Computed values

Q: What does r2SCAN meta-GGA give for Na₃Ca₃AlP₄ (P6₃mc)?
A: The powder SHG coefficient is 12.3 pm/V, the maximum SHG coefficient d for parallel pump and harmonic polarizations is 21.9 pm/V and the nonlinear optical Miller delta δM is 0.080 pm/V.

Task: estimate the r2SCAN+rVV10 result for ZrCl₃ (C2/m) (calculated at 600 K).
Answer: κ_lat (b axis) 1.6 W m⁻¹ K⁻¹